DFT results

Q: What does revPBE give for TiNbCu2 (#47)?
A: The formation energy is 0.01 eV/atom.

Task: estimate the DFT-PBE result for δ′-NbN (#194).
Answer: formation energy -1.15 eV/atom
Experimentally, NbN (ε, hexagonal, P63/mmc) has a formation enthalpy of -234 kJ/mol.